Simulation summary

Calculations on La3YTe6 (R-3c) with r²SCAN+D4 yield a calculated density of 6.30 g/cm³ and a signed distance to the hull of all other phases (positive above) of 64 meV/atom.
Calculations on Li2MgPd (Fm-3m) with GGA-PBE yield a formation enthalpy of -0.33 eV/atom.
Calculations on half-Heusler NbCoSb (F-43m) with r²SCAN yield a formation enthalpy of -0.20 eV/atom.
With r²SCAN, we obtain for RbZrS2 (P63/mmc) a B0 of 59 GPa.